InGaZnO4 quenched into the amorphous state at 270 K ps⁻¹, O atom (bonded to 4 Zn at 1.89 to 2.10 Å), defect-free, melt-quenched sample 6 by DFT (r2SCAN) (remark: such values missed their lab check; a learned potential made the glass) -> ¹⁷O quadrupole coupling C_Q (eQV_zz/h) -1.60 MHz, electric field gradient asymmetry parameter 0.61